DFT results

With HSE06 on r2SCAN geometries, we obtain for an O atom (bonded to 1 In, 1 Ga and 1 Zn; 3.45 Å from the defect) at an O vacancy holding one H (charge +1; as H on metal; the missing O was bonded to 2 In and 1 Ga; nearest metals In at 2.1 Å, In at 2.2 Å, Ga at 2.9 Å, Zn at 3.8 Å and Zn at 4.1 Å) in amorphous InGaZnO$_4$ with a low mass density of 5.53 g cm⁻³ (remark: such values missed their lab check; a learned potential made the glass) an electric quadrupole coupling constant C_Q of the O-17 nucleus of 5.70 MHz.